Calculated properties

B1WC gives Ba$_{4}$SSe$_{3}$ in Cmmm, #65 ((100)-plane biaxial strain: +1.2%) a calculated band gap of 2.9 eV.

DFT-HSE06 gives Ge$_{4}$STe$_{3}$ in C2/m, #12 a calculated band gap of 0.5 eV.

DFT-HSE06 predicts that MgO in Fm-3m (+1.5% uniaxial strain along [111]) has a calculated band gap of 6.5 eV. When unstrained MgO (rock salt, Fm-3m) is measured, the band gap is 7.7 eV.

DFT-HSE06 predicts that NaInSe2 in P-3m1 has a calculated band gap of 2.0 eV.

HSE06+D3(BJ) predicts that Bi4SOSe2Cl4 in Cm (+3% uniaxial strain along [001]) has a calculated band gap of 2.1 eV.

DFT-HSE06 predicts that Cd$_{2}$AlPO$_{2}$ in Cmc2$_{1}$, #36 has a calculated band gap of 1.5 eV.

DFT-HSE06 predicts that ScZr$_{2}$Ga$_{6}$ in P6/mmm, #191 has a calculated band gap of 0.0 eV.

DFT-PBEsol gives Hf$_{3}$ZrO$_{8}$ in P$\bar{4}$m2, #115 ((100)-plane biaxial strain: -1.5%) a calculated band gap of 4.2 eV.

DFT-HSE06 gives MgPt$_{5}$As in P4/mmm, #123 a calculated band gap of 0.0 eV.

DFT-HSE06 gives CuAl2-type In$_{2}$Cu (+3% shear deformation between [001] and [100]) a calculated band gap of 0.0 eV.

DFT-HSE06 gives monoclinic BaCO$_{3}$ a calculated band gap of 6.3 eV.

r²SCAN+SOC predicts that Ti$_{2}$MoAlN$_{2}$ in Imm2, #44 (at 4 GPa) has a calculated band gap of 0.0 eV.

DFT-HSE06 gives NbCo$_{2}$Zn in Fm$\bar{3}$m, #225 ((001)-plane biaxial strain: +1.2%) a calculated band gap of 0.0 eV.

DFT-HSE06 predicts that VSi in P2$_{1}$3, #198 has a calculated band gap of 0.0 eV.

HSE12 gives inverse Heusler Mn$_{2}$FeGa in F$\bar{4}$3m, #216 ((001)-plane biaxial strain: -2%) a calculated band gap of 0.0 eV.

DD-RSH-CAM predicts that Rb$_{2}$NiF$_{6}$ in Fm$\bar{3}$m, #225 (at the lattice parameters of Cs$_{2}$NiF$_{6}$) has a calculated band gap of 9.0 eV.